Calculations on the recoil ejection of In from the surface of bare InP(110) (kick along the outward normal to the In atom, which has 3 In-P bonds to the surface and lies 0.64 Å below the highest atom, 1.47 nm² cell at 0 K) with r2SCAN yield a mean length of its In-P bonds to the surface (before the kick) of 2.51 Å, a Bader charge of the kicked In (before the kick) of 0.84 e and a mean Bader charge of the P bonded to it (before the kick) of -0.84 e.